Simulation summary

Formula	Case	Functional	Remark	Infrared band strength per cell for out-of-plane polarisation [km/mol]
Q³ α-cristobalite SiO2(101) surface (4.9 SiOH nm⁻²)	band of the bend of OH bonded to Hf and In (one mode per cell) at the reacting site after the step Hf-O-H* + InMe3 → Hf-O-InMe2* + CH4 (earlier: HfCl4 binds at O-H and loses Cl as HCl, then H2O replaces the grafted group's Cl with OH, releasing HCl (three times)), 1.6 nm² surface cell	DFT-PBEsol	not checked against measurements; noisy force constants; the product may have lower forms	0.8